DFT results

Compound; Symmetry; Theory; Result
Nb2NiZn; P4/mmm; DFT-r2SCAN; "mean atoms-in-molecules (AIM) charge on Nb 0.69 e; mean atoms-in-molecules (AIM) charge on Ni -0.83 e; mean atoms-in-molecules (AIM) charge on Zn -0.55 e"
Sc2Zn3Al; P6_3/mmc; DFT-r2SCAN; "mean atoms-in-molecules (AIM) charge on Sc 1.42 e; mean atoms-in-molecules (AIM) charge on Zn -1.01 e; mean atoms-in-molecules (AIM) charge on Al 0.20 e"
Co3Rh; Pmm2; DFT-r2SCAN; "mean atoms-in-molecules (AIM) charge on Co 0.16 e; mean atoms-in-molecules (AIM) charge on Rh -0.49 e"
Tl5AsS4Cl2; Amm2; r2SCAN+rVV10; "mean atoms-in-molecules (AIM) charge on Tl 0.65 e; mean atoms-in-molecules (AIM) charge on As 1.19 e; mean atoms-in-molecules (AIM) charge on S -0.76 e; mean atoms-in-molecules (AIM) charge on Cl -0.72 e"